Calculated properties

V adatom on a free-standing 1T-PtS₂ monolayer containing a single top-layer S vacancy | RPBE on r²SCAN+rVV10 geometries (remark: the same calculation in r2SCAN+rVV10 missed its lab check; a lower state that displaces an atom of the sheet isn't counted) | binding strength at the deepest site, measured from the isolated atom (positive if bound): 3.94 eV
Cu (Fm-3m), Co-Mn pair (Co on Cu's site and Mn on Cu's site), 108-site supercell, 3.57 Å apart, on lattice sites 3.57 Å apart, sharing 4 host neighbours, parallel moments | RPBE on rescaled r²SCAN geometries (remark: the same calculation in r2SCAN missed its lab check on indium's pairs in Cu and Ag) | binding energy E_b (positive values indicate an attractive interaction): 0.034 eV
Mo (Im-3m, #229), W-F complex (substitutional W and off-center substitutional F on two Mo sites), 108-site supercell, 2.35 Å apart, on lattice sites 2.73 Å apart, sharing 1 host neighbour, F beside 4 Mo | RPBE on rescaled r²SCAN geometries (remark: the same calculation in r2SCAN missed its lab check on indium's pairs in Cu and Ag; may include binding to the vacancy beside F) | binding energy E_b (positive values indicate an attractive interaction): -0.146 eV
Rh (Fm-3m, #225), interstitial O paired with Cu substituting for Rh, 108-site supercell, 4.20 Å apart, sharing 1 host neighbour, O beside 4 Rh | RPBE on rescaled r²SCAN geometries (remark: not checked against measurements) | binding energy E_b (positive values indicate an attractive interaction): 0.037 eV
Ru (P6₃/mmc, #194), Cu-Cl complex (substitutional Cu and off-center substitutional Cl on two Ru sites), 96-site supercell, 3.68 Å apart, on lattice sites 4.27 Å apart, sharing 3 host neighbours, Cl beside 3 Ru | PBEsol on rescaled r²SCAN geometries (remark: the same calculation in r2SCAN missed its lab check on indium's pairs in Cu and Ag; may include binding to the vacancy beside Cl) | binding energy E_b (positive values indicate an attractive interaction): -0.060 eV
K adatom on free-standing 1H-MoSe₂ monolayer with a MoSe_3 vacancy cut from the upper face, one Mo removed with three of its Se neighbours | HSE06+rVV10 on r²SCAN+rVV10 geometries (remark: the same calculation in r2SCAN+rVV10 missed its lab check) | binding strength at the deepest site, measured from the isolated atom (positive if bound): 2.83 eV | transition-state energy for penetration relative to the free atom: -0.52 eV | most favorable site energy, adatom on the perfect sheet as reference: -1.25 eV | energy at the through-sheet saddle point with respect to an adatom on the defect-free sheet: 1.06 eV
one Hf atom on a free-standing 1H-MoSe₂ sheet with an O impurity on one Se site of the upper surface | rev-vdW-DF2 on r²SCAN+rVV10 geometries (remark: the same calculation in r2SCAN+rVV10 missed its lab check; at its deepest site the atom has taken the place of one Mo, which it pushed off; a lower state that displaces an atom of the sheet isn't counted) | binding strength at the deepest site, measured from the isolated atom (positive if bound): 4.38 eV | most favorable site energy, adatom on the perfect sheet as reference: -2.27 eV
Ca adatom on a free-standing 1T-SnS₂ monolayer containing a single top-layer S vacancy | HSE06+rVV10 on r²SCAN+rVV10 geometries (remark: the same calculation in r2SCAN+rVV10 missed its lab check; a lower state that displaces an atom of the sheet isn't counted) | binding strength at the deepest site, measured from the isolated atom (positive if bound): 4.53 eV | most favorable site energy, adatom on the perfect sheet as reference: -0.73 eV
isolated Nb atom on substrate-free 1T-HfS₂ single layer with a cross-layer S vacancy pair on nearest-neighbour top and bottom sites | HSE06+rVV10 on r²SCAN+rVV10 geometries (remark: the same calculation in r2SCAN+rVV10 missed its lab check) | binding strength at the deepest site, measured from the isolated atom (positive if bound): 5.51 eV | transition-state energy for penetration relative to the free atom: -3.18 eV | most favorable site energy, adatom on the perfect sheet as reference: -1.01 eV | energy at the through-sheet saddle point with respect to an adatom on the defect-free sheet: 1.32 eV
NiSi (Pnma, #62), Pt-N complex (substitutional Pt and off-center substitutional N on two Ni sites), MnP type structure, 96-site supercell | r2SCAN meta-GGA (remark: not checked against measurements; may include binding to the vacancy beside N) | E_bind for the most energetically favourable geometry found (positive if bound): 0.357 eV
one Cs atom on free-standing monolayer h-BN with a six-atom hole (one ring) | r²SCAN+rVV10 (remark: this method missed its lab check) | binding strength at the deepest site, measured from the isolated atom (positive if bound): 3.28 eV | transition-state energy for penetration relative to the free atom: -3.03 eV | energy at the most stable site relative to bulk Cs: -2.50 eV | E_f of the penetration transition state (μ_Cs = bulk Cs): -2.25 eV | most favorable site energy, adatom on the perfect sheet as reference: -3.00 eV | energy at the through-sheet saddle point with respect to an adatom on the defect-free sheet: -2.75 eV
one Cs atom on free-standing monolayer 1T-HfS2 with one S vacancy in the upper face | r²SCAN+rVV10 (remark: this method missed its lab check) | binding strength at the deepest site, measured from the isolated atom (positive if bound): 2.89 eV | energy at the most stable site relative to bulk Cs: -2.12 eV | most favorable site energy, adatom on the perfect sheet as reference: 0.11 eV
Cd single atom on pristine GaS monolayer, free-standing | HSE06+rVV10 on r²SCAN+rVV10 geometries (remark: the same calculation in r2SCAN+rVV10 missed its lab check) | binding strength at the deepest site, measured from the isolated atom (positive if bound): 0.16 eV | transition-state energy for penetration relative to the free atom: 2.54 eV
single Cd atom on freestanding 1H-phase MoSe₂ monolayer with two Se vacancies on opposite faces at nearest sites | rev-vdW-DF2 on r²SCAN+rVV10 geometries (remark: the same calculation in r2SCAN+rVV10 missed its lab check) | binding strength at the deepest site, measured from the isolated atom (positive if bound): 0.01 eV | transition-state energy for penetration relative to the free atom: 2.17 eV | most favorable site energy, adatom on the perfect sheet as reference: 0.16 eV | energy at the through-sheet saddle point with respect to an adatom on the defect-free sheet: 2.34 eV
one Ga atom on free-standing monolayer 1H-MoSe2 with O in place of one Se of the upper face | r²SCAN+rVV10 (remark: this method missed its lab check) | binding strength at the deepest site, measured from the isolated atom (positive if bound): 1.86 eV | transition-state energy for penetration relative to the free atom: 1.75 eV | energy at the most stable site relative to bulk Ga: 1.17 eV | E_f of the penetration transition state (μ_Ga = bulk Ga): 4.79 eV | most favorable site energy, adatom on the perfect sheet as reference: -0.62 eV | energy at the through-sheet saddle point with respect to an adatom on the defect-free sheet: 3.00 eV
one V atom on free-standing monolayer GaS with one S vacancy in the upper face | r²SCAN+rVV10 (remark: this method missed its lab check) | binding strength at the deepest site, measured from the isolated atom (positive if bound): 4.03 eV | transition-state energy for penetration relative to the free atom: -1.27 eV | energy at the most stable site relative to bulk V: 0.88 eV | E_f of the penetration transition state (μ_V = bulk V): 3.64 eV | most favorable site energy, adatom on the perfect sheet as reference: -2.53 eV | energy at the through-sheet saddle point with respect to an adatom on the defect-free sheet: 0.23 eV
Al (Fm-3m, #225), interstitial N paired with Ti substituting for Al, 108-site supercell, 4.34 Å apart, sharing 1 host neighbour, N beside 4 Al | RPBE on rescaled r²SCAN geometries (remark: not checked against measurements; the interaction reaches far, so further shells and periodic images may matter) | binding energy E_b (positive values indicate an attractive interaction): 0.120 eV
one F atom on free-standing monolayer h-BN with a 21.8° tilt grain boundary of pentagons and heptagons containing B–B bonds, the relaxed defect's two sides differ, and one is called the upper | RPBE-D3(0) on r²SCAN+rVV10 geometries (remark: barely checked against measurements) | energy released on binding the free atom at its most stable site: 3.23 eV | adsorption energy vs ½ F₂ at the lowest-energy site: -2.25 eV | lowest-energy-site energy relative to adsorption on the pristine layer: -1.43 eV
RuAl (Pm-3m, #221), interstitial C paired with Cu substituting for Ru, CsCl type structure, 108-site supercell, 2.25 Å apart, sharing 4 host neighbours, C beside 2 Al and 3 Ru | RPBE on rescaled r²SCAN geometries (remark: not checked against measurements) | binding energy E_b (positive values indicate an attractive interaction): -0.331 eV
isolated Zr atom on substrate-free 1T-ZrS₂ single layer with a cross-layer S vacancy pair on nearest-neighbour top and bottom sites | HSE06+rVV10 on r²SCAN+rVV10 geometries (remark: the same calculation in r2SCAN+rVV10 missed its lab check; the empty opening is metastable) | binding strength at the deepest site, measured from the isolated atom (positive if bound): 6.57 eV | transition-state energy for penetration relative to the free atom: -4.17 eV | most favorable site energy, adatom on the perfect sheet as reference: -1.00 eV | energy at the through-sheet saddle point with respect to an adatom on the defect-free sheet: 1.40 eV
isolated Si atom on suspended monolayer h-BN with one B monovacancy | r²SCAN+rVV10 (remark: barely checked against measurements) | energy released on binding the free atom at its most stable site: 11.87 eV | lowest-energy-site energy relative to adsorption on the pristine layer: -11.12 eV
one Hf atom on free-standing monolayer 1H-MoS2 with O in place of both S atoms of one column | r²SCAN+rVV10 (remark: this method missed its lab check; the atom pulls one of the sheet's from its place) | binding strength at the deepest site, measured from the isolated atom (positive if bound): 5.25 eV | transition-state energy for penetration relative to the free atom: -2.15 eV | energy at the most stable site relative to bulk Hf: 1.44 eV | E_f of the penetration transition state (μ_Hf = bulk Hf): 4.54 eV | most favorable site energy, adatom on the perfect sheet as reference: -2.45 eV | energy at the through-sheet saddle point with respect to an adatom on the defect-free sheet: 0.65 eV
Sc adatom on free-standing 1H-MoSe₂ monolayer with a MoSe_3 vacancy cut from the upper face, one Mo removed with three of its Se neighbours | RPBE on r²SCAN+rVV10 geometries (remark: the same calculation in r2SCAN+rVV10 missed its lab check) | binding strength at the deepest site, measured from the isolated atom (positive if bound): 5.60 eV | most favorable site energy, adatom on the perfect sheet as reference: -4.30 eV
CuAl₂ (I4/mcm, #140), interstitial N paired with Ru substituting for Cu, θ phase structure, 96-site supercell | PBEsol on rescaled r²SCAN geometries (remark: not checked against measurements) | E_bind for the most energetically favourable geometry found (positive if bound): 0.093 eV
isolated Sr atom on substrate-free 1T-HfS₂ single layer with a cross-layer S vacancy pair on nearest-neighbour top and bottom sites | RPBE on r²SCAN+rVV10 geometries (remark: the same calculation in r2SCAN+rVV10 missed its lab check) | binding strength at the deepest site, measured from the isolated atom (positive if bound): 2.59 eV | transition-state energy for penetration relative to the free atom: -0.68 eV | most favorable site energy, adatom on the perfect sheet as reference: 0.31 eV | energy at the through-sheet saddle point with respect to an adatom on the defect-free sheet: 2.23 eV
one Pb atom on substrate-free monolayer 1H-MoTe₂ with one vacant Mo site | r²SCAN+rVV10 (remark: this method missed its lab check) | binding strength at the deepest site, measured from the isolated atom (positive if bound): 3.27 eV | transition-state energy for penetration relative to the free atom: -1.62 eV | energy at the most stable site relative to bulk Pb: -0.17 eV | E_f of the penetration transition state (μ_Pb = bulk Pb): 1.49 eV | most favorable site energy, adatom on the perfect sheet as reference: -2.14 eV | energy at the through-sheet saddle point with respect to an adatom on the defect-free sheet: -0.48 eV
Ta adatom on free-standing 1H-MoSe₂ monolayer with a MoSe_3 vacancy cut from the upper face, one Mo removed with three of its Se neighbours | rev-vdW-DF2 on r²SCAN+rVV10 geometries (remark: the same calculation in r2SCAN+rVV10 missed its lab check) | binding strength at the deepest site, measured from the isolated atom (positive if bound): 9.23 eV | transition-state energy for penetration relative to the free atom: -8.02 eV | most favorable site energy, adatom on the perfect sheet as reference: -6.90 eV | energy at the through-sheet saddle point with respect to an adatom on the defect-free sheet: -5.68 eV
one Ta atom on free-standing monolayer 1H-MoS2 with one S vacancy in the upper face, at 4% biaxial tension | RPBE on r²SCAN+rVV10 geometries (remark: the same calculation in r2SCAN+rVV10 missed its lab check) | binding strength at the deepest site, measured from the isolated atom (positive if bound): 5.70 eV | transition-state energy for penetration relative to the free atom: -3.31 eV | most favorable site energy, adatom on the perfect sheet as reference: -2.88 eV | energy at the through-sheet saddle point with respect to an adatom on the defect-free sheet: -0.49 eV
one Cd atom on free-standing monolayer 1H-WS2 with a vacancy of one W and three of its S neighbours (cut from the upper face) | r²SCAN+rVV10 (remark: this method missed its lab check) | binding strength at the deepest site, measured from the isolated atom (positive if bound): 1.07 eV | transition-state energy for penetration relative to the free atom: -0.54 eV | energy at the most stable site relative to bulk Cd: 0.25 eV | E_f of the penetration transition state (μ_Cd = bulk Cd): 0.79 eV | most favorable site energy, adatom on the perfect sheet as reference: -0.86 eV | energy at the through-sheet saddle point with respect to an adatom on the defect-free sheet: -0.33 eV
Nb adatom on free-standing 1H-MoSe₂ monolayer with a MoSe_3 vacancy cut from the upper face, one Mo removed with three of its Se neighbours | r²SCAN+rVV10 (remark: this method missed its lab check) | binding strength at the deepest site, measured from the isolated atom (positive if bound): 8.02 eV | transition-state energy for penetration relative to the free atom: -7.80 eV | energy at the most stable site relative to bulk Nb: -1.26 eV | E_f of the penetration transition state (μ_Nb = bulk Nb): -1.04 eV | most favorable site energy, adatom on the perfect sheet as reference: -5.83 eV | energy at the through-sheet saddle point with respect to an adatom on the defect-free sheet: -5.61 eV
Ca adatom on a free-standing 1T-PtSe₂ monolayer containing a single top-layer Se vacancy | RPBE on r²SCAN+rVV10 geometries (remark: the same calculation in r2SCAN+rVV10 missed its lab check) | binding strength at the deepest site, measured from the isolated atom (positive if bound): 3.19 eV | transition-state energy for penetration relative to the free atom: -1.46 eV | most favorable site energy, adatom on the perfect sheet as reference: -1.30 eV | energy at the through-sheet saddle point with respect to an adatom on the defect-free sheet: 0.44 eV
one Y atom on a free-standing pristine SnS₂ monolayer with the octahedral 1T structure | rev-vdW-DF2 on r²SCAN+rVV10 geometries (remark: the same calculation in r2SCAN+rVV10 missed its lab check; may not be converged; a lower state that displaces an atom of the sheet isn't counted) | binding strength at the deepest site, measured from the isolated atom (positive if bound): 6.02 eV